isolated sodium atom adsorbed on pristine monoclinic ZrO2(-111) by r2SCAN+rVV10 (remark: this method missed its lab check on metal adatoms) → E_ads (vs. isolated atom, negative = bound) -1.035 eV
cleavage of Si2Cl6* to 2 SiCl3* on Si-terminated C54-TiSi2(111) at 1.7 C6H6 nm⁻² precoverage, surface cell area 1.82 nm² by harmonic transition-state theory on rev-vdW-DF2 (remark: this method missed its lab check on clean surfaces' barriers; only an estimate, as no saddle converged; may be too fast, as any rise to the separated fragments isn't counted) → log10 k_fwd (s⁻¹) at 200 °C 7.1, log10 k_fwd (s⁻¹) at 300 °C 8.1, log10 k_fwd (s⁻¹) at 400 °C 8.8, log₁₀ of the reaction probability per gas-surface collision at 300 °C, without blocking by the layer -3.1
grain-boundary Pd in fcc Cu, S11 (332)[1-10] symmetric tilt boundary, 1.20 nm² per solute atom by RPBE (remark: only its sign in r2SCAN was checked against measurements) → Rice-Wang change in work of separation per solute atom, solute at its most stable site on either fracture surface (negative if embrittling) 0.06 eV
(0001)-oriented α-Al2O3 with a hydroxylated surface (15.3 bridging OH sites/nm²), band of the bend of OH bonded to two Al (one mode per cell) at the reacting site after the step O-MoCl4* + H2O → O-MoCl3(OH)* + HCl (earlier: MoCl5 binds at O-H and loses Cl as HCl), cell area 1.4 nm² by r2SCAN+rVV10 (remark: not checked against measurements; the product may have lower forms) → IR intensity per cell with the field normal to the surface 16 km/mol
Ni(EtCp)2 adsorbed on Ni/Si-terminated NiSi(111) precovered with 2.6 N(CH3)2 per nm², surface cell area 1.54 nm² by rev-vdW-DF2 → net Bader charge of the adsorbate -1.04 e, work-function difference between the surface with and without the adsorbate 0.01 eV, largest harmonic frequency of the adsorbed species 3143 1/cm
hydroxylated α-cristobalite SiO2(101) (single silanols, 4.9 OH/nm²), band of the umbrella of CH3 bonded to Si (3 modes per cell) at the reacting site before the step O-SiMe3* + InMe3 → O-InMe2* + SiMe4 (earlier: SiMe3(NMe2) binds at O-H and loses NMe2 as HNMe2), cell area 1.6 nm² by rev-vdW-DF2 (remark: such values missed their lab check in r2SCAN+rVV10) → harmonic freq. (intensity-weighted avg.) 1243 1/cm
adsorbate-free Ru(0001), S atom (bonded to C, and to Ru of the surface) of intact adsorbed COS, at a coverage of 0.99/nm² by r2SCAN ΔSCF on r2SCAN+rVV10 geometries (remark: not checked against measurements; at best metastable, as a reacted form is lower) → ΔBE(S 2p3/2) vs. S bonded to C in COS(g) (adsorbate-free surface work function Φ added) -2.01 eV, S 2p3/2 BE shift, initial-state part (adsorbate-free surface WF added, reference: S bonded to C in gas-phase COS) 1.40 eV, S 2p3/2 BE shift due to final-state effects, referenced to S bound to C in COS vapor (WF of the adsorbate-free surface added to the BE) -3.41 eV
dissociation of adsorbed N2H4 to adsorbed NH2NH and H on Rh(211) with 1.7 preadsorbed acetylacetonate ligands per nm², 1.78 nm² cell, acac: acetylacetonate by harmonic transition-state theory on RPBE//rev-vdW-DF2 → log10 k_fwd (s⁻¹) at 200 °C 6.1, log10 k_fwd (s⁻¹) at 300 °C 7.5, log10 k_fwd (s⁻¹) at 400 °C 8.4, log10 of the reverse reaction rate per site in s⁻¹ at unit coverages and 300 °C 5.4
TaP (I41md), unsupported 0.57-nm-thick nanosheet with (001) faces, made, 4 atomic planes, different top and bottom terminations (top: Ta), ordered array of 9 O adatoms per nm² on the upper surface by r2SCAN → Fermi-level DOS normalized per conductor atom 0.284 states/(eV atom)
sinoite (Si2N2O), Si-site Cr (CrSi), charge -1, spin 3/2, about C1 symmetry, nucleus: Si with 1 O at 1.63 Å and 3 N at 1.68 to 1.73 Å, 3.08 Å from the atom with the most spin by HSE06 (remark: the isotropic part lacks core polarization) → ²⁹Si principal hyperfine coupling constant (smallest in magnitude) -5.10 MHz, median-magnitude eigenvalue of A(²⁹Si) -5.51 MHz, ²⁹Si principal hyperfine coupling constant of largest magnitude -7.63 MHz
isolated Ag adatom on monolayer MoS2 under 1.5% biaxial tensile strain by transition-state theory on rev-vdW-DF2 with r2SCAN+rVV10's prefactor (remark: the same calculation in r2SCAN+rVV10 missed its lab check on barriers; only a scale, as the barrier is under 3 kT) → surface-diffusion hop rate per path, lowest-barrier direction, 25 °C 9e+10 s⁻¹, surface-diffusion hop rate per path, lowest-barrier direction, 100 °C 1.4e+11 s⁻¹, surface-diffusion hop rate per path, lowest-barrier direction, 250 °C 2.4e+11 s⁻¹, surface-diffusion hop rate per path, lowest-barrier direction, 400 °C 3.2e+11 s⁻¹
perovskite modification of LaLuO3, (111) film at 0% biaxial strain, space group Pnma, pseudocubic axes a ≤ b ≤ c by PBEsol (remark: the same calculation in r2SCAN+rVV10 missed its lab check; r2SCAN+rVV10 missed a lab check of how strain shifts anatase's soft mode) → a-axis soft-mode frequency 126 1/cm, soft TO mode frequency for E ∥ b 126 1/cm, frequency of the c-polarised soft phonon 85 1/cm, a-axis soft-mode contribution normalized to the a-axis ionic dielectric constant 0.21, soft-mode share of the b-axis lattice permittivity 0.21, proportion of the ionic dielectric response along c arising from the soft phonon 0.50
m-HfO2, Hf-site vacancy neighboring Hf-site W (VHf–WHf), net spin moment: 0 μB for charge 0, 1 μB for charge -1 by DD-r2SCAN (remark: one charge is never the lowest (negative U); such values missed their lab check) → vertical emission energy for radiative capture of an electron by the defect in charge state 0 1.58 eV
polar orthorhombic (Pca21) HfO2 with In on 6.25% of the cation sites and compensating vacancies on 1.56% of the O sites, (111) film at -2% biaxial strain, one quasi-random Hf30In2O63 cell, uniform polarization reversal through the tetragonal structure by LDA (remark: the same calculation in r2SCAN+rVV10 missed its lab check; the tetragonal structure is distorted; real films switch at far lower fields) → forward intrinsic coercive field (maximum-slope estimate from the switching path) 13.3 MV/cm, intrinsic coercive field from the maximum slope of the switching path, backward 11.0 MV/cm
bare MgO(100) surface, intact adsorbed Ru(EtCp)2, at a coverage of 0.71/nm² by r2SCAN on r2SCAN+rVV10 geometries → adsorbate-induced VL shift vs. the surface before adsorption -0.13 eV
GaAs, As-site Si neighboring As-site Si (SiAs–SiAs), charge -1, spin 1/2, about C2v symmetry, nucleus: Si with 4 Ga at 2.38 to 2.44 Å, part of the defect and with the most spin, mean of 2 alike by DD-PBE0 on HSE06 geometries (remark: probably depends on the cell's size; the isotropic part lacks core polarization) → ²⁹Si isotropic hyperfine coupling constant -8.02 MHz, anisotropic HF interaction constant b for ²⁹Si (defined by A∥ = a + 2b) -16.4 MHz
amorphous In-Zn oxide (In:Zn = 2:1), In atom (neighbours O at 2.05, 2.12, 2.14, 2.27 and 2.45 Å; H at 1.87 Å; nearest metal Zn at 3.25 Å; 1.87 Å from the defect) at an O vacancy holding two H (charge +2; as one H on metal and a hydroxyl; the missing O was bonded to 4 In; nearest metals In at 1.9 Å, In at 2.0 Å, In at 2.4 Å, In at 2.6 Å and In at 3.3 Å) by LAK ΔSCF on r2SCAN geometries (remark: not checked against measurements; a learned potential made the glass; includes a lasting rearrangement of the glass; without the cell's charged background, about 0.2 eV higher per unit of positive charge) → In 3d BE shift vs. mean In BE of the defect-free film -0.36 eV
TaC (Fm-3m), Fe impurity, rich limits from the elemental reference phases or the onset of spontaneous vacancy formation, neglecting secondary compound phases by optB86b-vdW on r2SCAN geometries (remark: not checked against measurements) → equilibrium Ea for interstitial diffusion from the ground-state site, Ta-rich 4.94 eV, equilibrium Ea for interstitial diffusion from the ground-state site, C-rich 5.54 eV
amorphous In-Ga-Zn oxide (In:Ga:Zn = 2:1:2), O atom (bonded to 2 In and 1 Zn; 2.94 Å from the defect) at an O vacancy (charge +2; the missing O was bonded to 1 In, 1 Ga and 2 Zn; nearest metals Ga at 2.1 Å, Zn at 2.4 Å, In at 2.6 Å, Zn at 2.8 Å and In at 3.1 Å) by r2SCAN (remark: not checked against measurements; a learned potential made the glass; includes a lasting rearrangement of the glass; without the cell's charged background, about 0.2 eV higher per unit of positive charge; with the core hole its sign may differ) → initial-state O 1s core-level shift (CLS) from the mean O binding energy in the defect-free film -0.53 eV, initial-state ΔBE(O 1s) vs. the same atom without the defect 0.18 eV
a-InGaZnO (In:Ga:Zn = 2:1:1), O atom (bonded to 3 In and 1 Ga; 3.14 Å from the defect) at interstitial H (charge -1; as H on metal; nearest metals In at 1.8 Å, In at 2.7 Å, Zn at 2.8 Å, Zn at 2.9 Å and Zn at 3.5 Å) by LAK on r2SCAN geometries (remark: such values missed their lab check; a learned potential made the glass; usually not the lowest form at this charge) → ¹⁷O NMR quadrupolar coupling parameter C_Q -1.40 MHz
orthorhombic (Pca2_1) ZrO2(001) ferroelectric capacitor with Pt(111) electrodes at zero bias, 8 cation monolayers, single-domain state, abrupt contacts to face-centred cubic Pt strained onto the film, P defined relative to centrosymmetric cubic fluorite by TASK on r2SCAN+rVV10 geometries (remark: not checked against measurements; the electrode is strained by up to 5.3%; an electrode reconstructed) → out-of-plane electric field in the film (negative when opposite to the polarization) 2.4 MV/cm
parallel bilayer GaSe with AbbA BccB stacking, anion sites in capitals, lowest plane first, at a biaxial strain of -2% by rev-vdW-DF2 with spin-orbit coupling (remark: not checked against measurements) → difference in mean electrostatic potential at the atomic sites (upper layer minus lower) -24.8 mV
TiBr4 adsorbed on Al-terminated γ-TiAl(110) precovered with 3.7 CH3CH(CH2)CH3 per nm², surface cell area 1.37 nm² by rev-vdW-DF2 (remark: this method missed its lab check on clean surfaces; the surface itself rearranges; the program warned about an electronic state; an adsorbed state may be short-lived; may include a further rebuilding of the surface; it binds differently on the clean surface) → ΔE_ads relative to the clean surface (positive = weaker adsorption) 1.96 eV
diamond-cubic Ge (Fd-3m), Bi on Ge's site next to C on Ge's site, at the measured lattice, charge 0, C3v symmetry, local vibrational mode: the highest of 2, 2-fold degenerate by r2SCAN (remark: the cell may be too small) → harmonic vibrational frequency shift on substituting ¹³C for the defect's ¹²C -20.2 1/cm
α-PdCl2(110) surface, reaction Pd(acac)* + Cl* + Hacac(g) → Pd(acac)2* + HCl(g) at a top Pd atom (originally bonded to 4 Cl), 1.55 nm² surface cell by HSE06-D3(BJ)//r2SCAN+rVV10 (remark: not checked against measurements; a state may be metastable) → reaction energy of ligand uptake 0.44 eV
otherwise clean AlAs(110), reaction AsH3(g) + CH3* → AsH2* + CH4(g) (exchange with a surface group; the molecule's H atom bonds to the surface group's C atom, and the rest of the molecule stays on the surface) at a surface Al atom, a neighbouring As bears H, 1.36 nm² cell by HSE06-D3(BJ)//r2SCAN+rVV10 (remark: not checked against measurements) → activation energy from the adsorbed state 0.93 eV, apparent activation energy (TS relative to the separated reactants) -0.17 eV, backward barrier from the adsorbed products 1.04 eV
gaseous SiBr4, name: silicon tetrabromide by binary-encounter-Bethe (BEB) theory on G0W0 levels//ωB97X-D3(BJ) (remark: this method missed its lab check) → peak total electron-impact ionisation cross-section 19.4 Å²
homogeneous gas-phase protolytic reaction between RuOClF3 and HCl producing RuOCl2F2 and HF by ωB97X-D3(BJ) → entropy of reaction at 298 K and 1 bar -2.9 J/(mol K), change in zero-point energy on reaction 3.9 kJ/mol
amorphous SiOCN with 11% H (modelled as Si40O40N18C10H14), reaction Si-C + CH3OH → Si-OCH3 + H-C of one molecule with one Si-C bond, at one 1.84 Å bond picked as typical, with the attacked Si bonded to 1 O and 3 C, and the leaving C to 2 H and 2 Si at angles of 105°, 109° and 114° to the bond by r2SCAN on r2SCAN+rVV10 geometries (remark: the same calculation in r2SCAN+rVV10 missed its lab check on reaction energies; the glass is a bond-switching model) → energy change on reaction, starting from the free gas and the gas-free glass (negative when favoured) 1.01 eV
SiH3CH3* scission to SiH2CH3* + H* over Ni-terminated δ-phase Ni2Si (100) (lattice axes b < a < c) carrying 2.9 preadsorbed PF3 per nm², surface cell area 1.05 nm² by harmonic transition-state theory on optB88-vdW//rev-vdW-DF2 (remark: the same calculation in rev-vdW-DF2 missed its lab check on clean surfaces' barriers; it may split as it lands; the layer rearranges into a higher form than its reference, and a lower one may exist) → log10 k_fwd (s⁻¹) at 200 °C 10.5, log10 k_fwd (s⁻¹) at 300 °C 11.0, log10 k_fwd (s⁻¹) at 400 °C 11.4
a 4-layer stack of GaS in AbbA BccB CbbC BaaB stacking, sites lettered from the bottom, anions in capitals by LDA (remark: not checked against measurements; the LDA lacks long-range dispersion) → per-interface interlayer cohesive energy 8.46 meV Å⁻²
hydroxylated hexagonal La2O3(0001) surface at a coverage of 10.0 OH nm⁻², C atom (bonded to 3 H and C; one of 2 alike) of intact adsorbed acetylacetone (enol), at a coverage of 0.83/nm² by r2SCAN ΔSCF on r2SCAN+rVV10 geometries (remark: its lab check passed, but had no case like this; one of several forms of this termination; the surface is metastable, as it has a lower form; at best metastable, as a reacted form is lower; a bond of the surface opens; a little less sure, as it converged slowly) → C 1s BE (vs. E_vac of the adsorbate-free surface, one-point calibration to experiment) 288.63 eV